| formula | space group | method | result |
|---|---|---|---|
| Cu<sub>2</sub>GeTeS<sub>2</sub> | Cmc2<sub>1</sub> | r2SCAN | bulk modulus 70 GPa |
| La<sub>3</sub>Pt<sub>2</sub>Cu | Cmcm | r²SCAN+rVV10 | volume 24.9 Å³/atom |